Calculated properties

r2SCAN+rVV10//rev-vdW-DF2 run on the reaction Al(N(CH3)2)(Cp)* → Al(N(CH3)2)* + (Cp)* on Al-terminated RuAl(100) (remark: this method puts whole depositions too far uphill) finished: reaction energy (each species adsorbed separately) = 0.41 eV
r2SCAN on HSE06 geometries run on m-hafnia, N_O–N_O pair, charge +1, spin 1/2, on the O site with 3 Hf at a mean 2.08 Å and the O site with 3 Hf at a mean 2.08 Å, about C1 symmetry, nucleus: O with 4 Hf at 2.15 to 2.26 Å, 5.03 Å from the atom with the most spin (remark: in a test radical the isotropic part was over 25% off the all-electron value) finished: isotropic ¹⁷O hyperfine coupling a = -6.32 MHz, axial ¹⁷O hyperfine coupling b (A∥ = a + 2b) = -1.27 MHz
HSE06 on r2SCAN geometries run on amorphous indium-zinc oxide (2:1 In:Zn), Zn atom (bonded to 4 O at 1.93 to 2.01 Å), pristine structure from quench run 1 (remark: such values missed their lab check; a learned potential made the glass; the sign means little, as η is near 1) finished: quadrupole coupling C_Q of ⁶⁷Zn = -19.3 MHz
harmonic transition-state theory on RPBE//rev-vdW-DF2 run on surface reaction Mo(NH)(PF3)3(ads) → MoN(PF3)3(ads) + H(ads) on the Mo/N-terminated (001) plane of β-Mo2N finished: log10 of the forward rate constant in s⁻¹ (200 °C) = 2.5, log10 of the forward rate constant in s⁻¹ (300 °C) = 4.5, log10 of the forward rate constant in s⁻¹ (400 °C) = 5.9